{"formula": "P-substituted Si dangling bond back-bonded to two C and one N near the interface between nitrided SiO2 and 4H-SiC(11-20)", "case": "Δz = 0.7 Å into 4H-SiC from interface 2", "xc": "HSE06", "remark": "one site in one model; this method missed its lab check", "transition level above valence band of 4H-SiC (+1/0) [eV]": 0.58}
{"formula": "O_i near the Al2O3/4H-SiC(0001) interface", "case": "0.4 Å into the amorphous Al2O3 from interface 2, the C face, (000-1), of 4H-SiC against Al2O3, bonded to 3 Si at charge +2, bonded to 2 Al + 1 C at charge -2", "xc": "r2SCAN", "remark": "one site in one model; a metastable level in HSE06; includes a wider rearrangement of the stack; the defect moves or rebonds away from this site; the same calculation in HSE06 missed its lab check", "transition level above valence band of 4H-SiC (0/-2) [eV]": 0.22}